DFT results

We ran LAK on Ge3C (R3m) and found that its density of states within about 0.2 eV of the Fermi level is 0.117 states/eV per atom.

We ran LDA on cubic Heusler Mn₃Ga (↑↓↑↓ spin stacking of (110) planes) (remark: doubtful: it includes the strain energy of another functional's geometry) and found that its energy relative to the ferromagnetic start is -14.52 meV per Mn atom.

We ran PET-MAD-S 1.6 (machine-learned potential) on ordered In₀.₆₂₅Al₀.₃₇₅N (Cmm2) and found that its volume is 13.4 Å³ per atom.

We ran LDA on Sc₆C₅N (C2/m) and found that its mean distance from the Sc site to its 6 nearest neighbours is 2.282 Å.

We ran PBE on ScInAlN3 (Cm) (Cm order with 29% unlike pairs) and found that its theoretical band gap is 1.77 eV.

When Sb₂SeTe₂ (R3m) (-0.5% strain applied along the [11̄00] axis) is calculated with PBE+D3(BJ), the mean transverse strain is 0.210 %.

We ran PBE on CoNiSnSi (P4mm) (remark: doubtful) and found that its density of states within about 0.2 eV of the Fermi level is 0.521 states/eV per atom.

We ran PET-OMat-S+D3(BJ) (machine-learned potential) on MgZnO2 (P4/mmm) and found that its lowest optical phonon at the zone centre (negative if imaginary) is 186.1 cm⁻¹.